Calculated properties

compound; space group; system; theory; remark; result
tantalum disilicide; No. 153; Sb substituting for Si, substituted fraction x = 1/18; TASK; -; D(E) averaged from about 0.4 eV below to about 0.4 eV above EF 0.263 states/eV per atom
NbPtS3Se; No. 6; neutral Pt vacancy, 24 atoms/cell; GFN1-xTB (tight binding); doubtful: it relaxed to a cell whose proportions differ from the given one's by over 8%; D(E) averaged from about 0.4 eV below to about 0.4 eV above EF 0.682 states/eV per atom
Zr2RuPd; No. 123; neutral Zr on the Pd site, 32 atoms/cell; TASK; -; D(E) averaged from about 0.4 eV below to about 0.4 eV above EF 0.767 states/eV per atom
Ba2Pt5Ga4; No. 69; neutral Pt vacancy (site 1 of 3), 33 atoms/cell; HSE06; -; D(E) averaged from about 0.4 eV below to about 0.4 eV above EF 0.338 states/eV per atom
Co3Ag2Cu2; No. 160; -; SCAN+rVV10; -; "D(E) averaged from about 0.4 eV below to about 0.4 eV above EF 0.606 states/eV per atom; near-EF spin polarization -55.91 %; largest local magnetic moment (spin contribution) 1.996 μB"
Ta2MoSe4Te2; No. 156; Cl substituting for Te (site 2 of 2), substituted fraction x = 1/8; HSE06; doubtful: the cells may differ in a second way, such as a distortion that only some of them made, so their differences needn't come from the stated change; D(E) averaged from about 0.4 eV below to about 0.4 eV above EF 0.398 states/eV per atom
Y2Cu3InGa4; No. 115; -; vdW-DF3-opt2; -; D(E) averaged from about 0.4 eV below to about 0.4 eV above EF 0.371 states/eV per atom
TaIr2Cu; No. 139; Pd substituting for Ir, substituted fraction x = 1/16; BLYP; -; D(E) averaged from about 0.4 eV below to about 0.4 eV above EF 0.515 states/eV per atom